Task: estimate the r2SCAN meta-GGA result for Ti₃O (space group P3̄1c, no. 163).
Answer: ρλ figure of merit along the worst transport axis 50.8 ×10⁻¹⁶ Ω m²